Q: What does r2SCAN with HSE06's shift give for amorphous Si₂₄.₄Al₁₅.₆O₃₆N₂₄ (remark: a learned potential made the glass)?
A: The calculated Tauc gap is 5.30 eV and the n at 633 nm is 1.762.

Q: What does r2SCAN with HSE06's shift give for amorphous Zn52Ge30W18 oxide (remark: a learned potential made the glass)?
A: The calculated Tauc gap is 4.10 eV and the n at 633 nm is 1.898.

Task: estimate the r2SCAN with HSE06's shift result for amorphous germanium-antimony-tellurium-sulfur (14 at.% Ge, 5 at.% Sb, 31 at.% Te and 50 at.% S) (remark: a learned potential made the glass).
Answer: n at 1550 nm 2.939

Q: What does r2SCAN+rVV10 give for amorphous Hf₂₁.₄Lu₁₄.₃O₆₄.₃ (remark: a learned potential made the glass)?
A: The density is 9.440 g/cm^3, the Young's modulus is 139 GPa, the mean coordination of the cations is 6.36, the mean nearest-neighbour bond distance is 2.165 Å and the ΔEf is -3.76 eV/atom.

Q: What does a learned potential give for amorphous gallium-germanium-arsenic-sulfur (7 at.% Ga, 34 at.% Ge, 11 at.% As and 48 at.% S)?
A: The density is 3.594 g/cm^3, the atom density is 40.68 atoms/nm³ and the ⟨r⟩ is 2.952.

Task: estimate the r2SCAN meta-GGA result for amorphous Al₁₂.₉La₁₂.₉Ta₁₀.₁O₆₄ (remark: a learned potential made the glass).
Answer: calculated gap with tail states 4.04 eV

Q: What does r2SCAN+rVV10 give for a-Ti₀.₇₄Nb₀.₂Pb₀.₀₆O₂.₀₄ (remark: a learned potential made the glass)?
A: The density is 4.489 g/cm^3, the Young's modulus is 104 GPa, the mean coordination of the cations is 5.74, the mean nearest-neighbour bond distance is 1.998 Å and the ΔEf is -3.12 eV/atom.

Q: What does r2SCAN with HSE06's shift give for amorphous La₁₉.₈Zr₁₆.₈O₆₃.₄ (remark: a learned potential made the glass)?
A: The calculated Tauc gap is 5.19 eV and the n at 633 nm is 2.108.

Task: estimate the r2SCAN with HSE06's shift result for amorphous arsenic-phosphorus-tellurium (50 at.% As, 8 at.% P and 42 at.% Te) (remark: a learned potential made the glass; this method failed a lab check: Tauc gap, between like materials).
Answer: calculated Tauc gap 0.548 eV

Task: estimate the r2SCAN with HSE06's shift result for amorphous SiBN:H (5 at.% Si, 35 at.% B, 30 at.% N and 30 at.% H, 1.649 g/cc) (remark: a learned potential made the glass; this method failed a lab check: refractive index).
Answer: n at 633 nm 1.839

Q: What does r2SCAN meta-GGA give for amorphous La75Zr20Hf5 oxide (remark: a learned potential made the glass)?
A: The static relative permittivity is 27.1.

Q: What does HSE06 hybrid DFT give for amorphous germanium-silicon-sulfur (36 at.% Ge, 19 at.% Si and 45 at.% S) (remark: a learned potential made the glass)?
A: The calculated energy gap excluding band tails is 2.14 eV.

Task: estimate the r2SCAN+rVV10 result for amorphous Ta₂₃.₇Al₃.₆Nb₂.₄O₇₀.₄ (remark: a learned potential made the glass).
Answer: density 6.874 g/cm^3, Young's modulus 91.3 GPa, mean coordination of the cations 5.47, mean nearest-neighbour bond distance 1.942 Å and ΔEf -3.02 eV/atom

Task: estimate the r2SCAN meta-GGA result for amorphous nickel-gold-phosphorus (61 at.% Ni, 22 at.% Au and 17 at.% P) (remark: a learned potential made the glass).
Answer: density 11.15 g/cm^3, ⟨CN⟩ 11.5, mean nearest-neighbour bond distance 2.559 Å and ΔEf -0.166 eV/atom

Task: estimate the r2SCAN meta-GGA result for amorphous Si94Sr6 oxide (remark: a learned potential made the glass).
Answer: static relative permittivity 4.53

Task: estimate the r2SCAN with HSE06's shift result for amorphous germanium-arsenic-antimony-tellurium (29 at.% Ge, 22 at.% As, 19 at.% Sb and 30 at.% Te) (remark: a learned potential made the glass).
Answer: n at 1550 nm 4.976